At the r2SCAN level, ZnRu6Zr5 (space group Immm) shows a mean imaginary part of the interband dielectric function from 800 to 2500 nm of 26. According to r2SCAN, SnPdTb (space group Pnma) has a mean imaginary part of the interband dielectric function from 800 to 2500 nm of 20. At the r2SCAN level, AgAu6Sn2 (space group C2/m) shows a mean imaginary part of the interband dielectric function from 800 to 2500 nm of 55. According to r2SCAN, InAu6Sb (space group P4/mmm) has a mean imaginary part of the interband dielectric function from 800 to 2500 nm of 57. According to r2SCAN, Pt2MoSi3 (space group Pmc2_1) has a mean imaginary part of the interband dielectric function from 800 to 2500 nm of 9.6. At the r2SCAN level, AlVAsO (space group P4/nmm) shows a mean imaginary part of the interband dielectric function from 800 to 2500 nm of 7.8. According to r2SCAN, SmTiGe (space group P4/nmm) has a mean imaginary part of the interband dielectric function from 800 to 2500 nm of 18. According to r2SCAN, CuUP2 (space group I4/mmm) has a mean imaginary part of the interband dielectric function from 800 to 2500 nm of 21. According to r2SCAN, PtLaCaSi3 (space group Fmmm) has a mean imaginary part of the interband dielectric function from 800 to 2500 nm of 23. According to r2SCAN, GaZnCu4TiSc (space group P4/mmm) has a mean imaginary part of the interband dielectric function from 800 to 2500 nm of 30. According to r2SCAN, Zr3ScC2Te2 (space group P3m1) has a mean imaginary part of the interband dielectric function from 800 to 2500 nm of 27. According to r2SCAN, Zr4CAs2N (space group P-3m1) has a mean imaginary part of the interband dielectric function from 800 to 2500 nm of 23.